Computed values

(100) face of Cu₂O with 5.6 bridging OH groups per square nanometer, as a model of natively oxidized copper, against methylated amorphous SiO₂ with 2.8 Si-CH₃ and 1.4 OH groups per square nanometer, as a model of SiOCH, initial uptake of bis(ethylcyclopentadienyl)ruthenium after the inhibitor (dimethylamino)trimethylsilane (100 Pa; a layer with a one-molecule gap in each cell wherever it stays, which leaves SiOCH with none), 10 Pa precursor partial pressure / transition-state theory on r²SCAN+rVV10 (no better than guessing on published processes) (remark: this method missed its lab check on sticking probabilities; first steps on ideal surfaces, not a film's selectivity; one patch of a glass that a learned potential made; the slab may have a lower form; this approach missed its lab check on selectivity; uptake on SiOCH may be too high; uptake on oxidised Cu is rough) / log₁₀ of the uptake-rate ratio of oxidized Cu to SiOCH at 250 °C: 5.2 / log₁₀ of the uptake-rate ratio of oxidized Cu to SiOCH at 350 °C: 3.5